## B2 NaCl (Pm-3m)
PET-OMat-S+D3(BJ) (machine-learned potential) results
total energy with respect to the NaCl-type structure: 135.4 meV/atom